Computed values

Task: estimate the DFT-r2SCAN result for ordered Ta0.25Nb0.75Mo2 (Immm).
Answer: mean Bader basin volume V_Bader of Ta 15.7 Å^3, mean Bader basin volume V_Bader of Nb 14.8 Å^3 and mean Bader basin volume V_Bader of Mo 17.0 Å^3

Q: What does DFT-r2SCAN give for BeSe (P42/mnm)?
A: The mean Bader basin volume V_Bader of Be is 2.3 Å^3 and the mean Bader basin volume V_Bader of Se is 33.7 Å^3.

Q: What does DFT-r2SCAN give for CdPbTl4O8 (R3m)?
A: The mean Bader basin volume V_Bader of Tl is 18.9 Å^3, the mean Bader basin volume V_Bader of Pb is 14.9 Å^3, the mean Bader basin volume V_Bader of Cd is 19.8 Å^3 and the mean Bader basin volume V_Bader of O is 14.3 Å^3.

Task: estimate the DFT-r2SCAN result for Al2Pt8Pd (C2/m).
Answer: mean Bader basin volume V_Bader of Pd 14.3 Å^3, mean Bader basin volume V_Bader of Pt 17.6 Å^3 and mean Bader basin volume V_Bader of Al 4.6 Å^3

Task: estimate the DFT-r2SCAN result for Zn3Tl4F10 (I4/mmm).
Answer: mean Bader basin volume V_Bader of Tl 25.9 Å^3, mean Bader basin volume V_Bader of Zn 8.5 Å^3 and mean Bader basin volume V_Bader of F 12.9 Å^3

Task: estimate the DFT-r2SCAN result for Rh2ScSb (P4/mmm).
Answer: mean Bader basin volume V_Bader of Sc 9.8 Å^3, mean Bader basin volume V_Bader of Rh 18.8 Å^3 and mean Bader basin volume V_Bader of Sb 19.3 Å^3

Task: estimate the DFT-r2SCAN result for MnY2Na3Se6 (C2/m).
Answer: mean Bader basin volume V_Bader of Na 9.6 Å^3, mean Bader basin volume V_Bader of Y 15.0 Å^3, mean Bader basin volume V_Bader of Mn 12.0 Å^3 and mean Bader basin volume V_Bader of Se 36.8 Å^3

Task: estimate the r2SCAN+rVV10 result for K2PbCl4F2 (C2/m).
Answer: mean Bader basin volume V_Bader of K 21.2 Å^3, mean Bader basin volume V_Bader of Pb 14.9 Å^3, mean Bader basin volume V_Bader of Cl 31.2 Å^3 and mean Bader basin volume V_Bader of F 17.9 Å^3

Task: estimate the DFT-r2SCAN result for ZrLaF7 (P2_1).
Answer: mean Bader basin volume V_Bader of La 17.9 Å^3, mean Bader basin volume V_Bader of Zr 9.9 Å^3 and mean Bader basin volume V_Bader of F 16.6 Å^3

Task: estimate the r2SCAN+rVV10 result for Rb3TlTh2S6 (C2/m).
Answer: mean Bader basin volume V_Bader of Rb 28.6 Å^3, mean Bader basin volume V_Bader of Tl 31.3 Å^3, mean Bader basin volume V_Bader of Th 21.6 Å^3 and mean Bader basin volume V_Bader of S 34.2 Å^3

Q: What does r2SCAN+rVV10 give for C10H15Br2Cl3O (P2_1)?
A: The mean Bader basin volume V_Bader of C is 8.5 Å^3, the mean Bader basin volume V_Bader of H is 6.0 Å^3, the mean Bader basin volume V_Bader of O is 15.4 Å^3, the mean Bader basin volume V_Bader of Br is 34.3 Å^3 and the mean Bader basin volume V_Bader of Cl is 30.9 Å^3.

Task: estimate the DFT-r2SCAN result for GaRh6Ni5 (Immm).
Answer: mean Bader basin volume V_Bader of Ni 10.5 Å^3, mean Bader basin volume V_Bader of Rh 14.7 Å^3 and mean Bader basin volume V_Bader of Ga 10.8 Å^3